Computed values

Compound	Case	Theory	Remark	¹¹⁵In quadrupole coupling C_Q (eQV_zz/h) [MHz]
amorphous In-Zn oxide (In:Zn = 5:1)	In atom (bonded to 6 O at 2.09 to 2.35 Å), defect-free, quenched sample 3	HSE06 on r²SCAN geometries	such values missed their lab check, which had only other elements; a learned potential made the glass	206